Calculated properties

Co2Pd (P-3m1, trigonal) by SCAN -> electronic density of states near the Fermi level (within about 0.2 eV) 0.802 states/eV per atom, average v_F 3.895 10⁵ m/s, degree of spin polarisation around E_F -65.09 %, maximum local spin moment 1.966 Bohr magnetons
TiMo7 (C2/m, monoclinic), -3% strain along [001], no Poisson relaxation by r2SCAN -> electronic density of states near the Fermi level (within about 0.2 eV) 0.471 states/eV per atom, tension-positive uniaxial stress -12.61 GPa
WNbCuAl5 (P4/mmm, tetragonal) by PBE -> electronic density of states near the Fermi level (within about 0.2 eV) 0.401 states/eV per atom
KErH2 (P-3m1), on the lattice of KLaH2 by PBE -> electronic density of states near the Fermi level (within about 0.2 eV) 3.223 states/eV per atom, average v_F 0.525 10⁵ m/s, degree of spin polarisation around E_F -78.65 %, maximum local spin moment 2.312 Bohr magnetons
GaBSb2 (R3m) by LDA -> electronic density of states near the Fermi level (within about 0.2 eV) 0.061 states/eV per atom
NbRu (P4/mmm, tetragonal), uniaxial strain ε = -0.5% along [110] by PBE -> electronic density of states near the Fermi level (within about 0.2 eV) 1.159 states/eV per atom, average v_F 4.669 10⁵ m/s, strain energy E_s 0.217 meV/atom, tension-positive uniaxial stress -0.782 GPa
SbBN2 (R3m, rhombohedral) by LDA -> electronic density of states near the Fermi level (within about 0.2 eV) 0.221 states/eV per atom, average v_F 5.184 10⁵ m/s
TiSnSe (P3m1, trigonal) by PBEsol -> electronic density of states near the Fermi level (within about 0.2 eV) 0.595 states/eV per atom, average v_F 4.104 10⁵ m/s
SiC (P3m1) by LDA -> electronic density of states near the Fermi level (within about 0.2 eV) 0.273 states/eV per atom
Co4HfZrSi4 (Cmmm, orthorhombic), +4.5% shear deformation between [001] and [100] by PBEsol -> electronic density of states near the Fermi level (within about 0.2 eV) 0.531 states/eV per atom, strain energy E_s 7.897 meV/atom, shear stress component 4.279 GPa
ordered W0.5Mo0.5N (P-3m1, trigonal) by PBE+SOC -> electronic density of states near the Fermi level (within about 0.2 eV) 0.453 states/eV per atom, average v_F 7.094 10⁵ m/s
Cu2ZnSnO4 (P-3m1), -2.4% biaxial strain in the (0001) plane by PBE (remark: doubtful: the smearing may have much effect on the result) -> electronic density of states near the Fermi level (within about 0.2 eV) 0.567 states/eV per atom, maximum local spin moment 0.003 Bohr magnetons
Li2SrGa2 (I4/mmm) by PBEsol -> electronic density of states near the Fermi level (within about 0.2 eV) 0.311 states/eV per atom, Voigt–Reuss–Hill shear modulus 19.11 GPa, isotropic Young's modulus in the Voigt–Reuss–Hill (VRH) scheme 47.87 GPa, C11 81.93 GPa, C12 -5.94 GPa, C13 19.11 GPa
Sc4C2Ge (R3m) by optB86b-vdW -> electronic density of states near the Fermi level (within about 0.2 eV) 0.499 states/eV per atom
W4TaN5 (I4/m, tetragonal), external pressure of 3 GPa by PBEsol -> electronic density of states near the Fermi level (within about 0.2 eV) 0.407 states/eV per atom
SnCd2Se3 (I4/mmm), -1.2% biaxial strain in the (100) plane by PBE -> electronic density of states near the Fermi level (within about 0.2 eV) 0.184 states/eV per atom, strain energy E_s 2.275 meV/atom, average in-plane stress (tensile positive) -1.095 GPa
Pd3Ag3Sn2 (Pmm2), +4.5% shear strain between [010] and [100] by PBEsol -> electronic density of states near the Fermi level (within about 0.2 eV) 0.417 states/eV per atom
ordered TiS1.5Te0.5 (P3m1, trigonal), +2% isotropic strain within the (0001) plane by LDA -> electronic density of states near the Fermi level (within about 0.2 eV) 0.668 states/eV per atom
WMoGeSi3 (P4mm, tetragonal) by PBEsol -> electronic density of states near the Fermi level (within about 0.2 eV) 0.119 states/eV per atom
WNbO4 (Cmmm, orthorhombic), +3% isotropic strain within the (001) plane by r2SCAN -> electronic density of states near the Fermi level (within about 0.2 eV) 0.463 states/eV per atom
Li3Ti2Ir3B (R3m) by PBEsol -> electronic density of states near the Fermi level (within about 0.2 eV) 0.647 states/eV per atom, degree of spin polarisation around E_F 2.60 %, maximum local spin moment 0.100 Bohr magnetons
NbCrAlC (P-6m2, hexagonal) by AM05 -> electronic density of states near the Fermi level (within about 0.2 eV) 0.669 states/eV per atom
SnSi3Ge4 (P3m1), +4.5% shear strain between [0001] and [1-100] by r2SCAN -> electronic density of states near the Fermi level (within about 0.2 eV) 0.066 states/eV per atom, strain energy E_s 6.415 meV/atom, shear stress component 1.967 GPa
PtCoGeSi (Pm, monoclinic) by PBE -> electronic density of states near the Fermi level (within about 0.2 eV) 0.306 states/eV per atom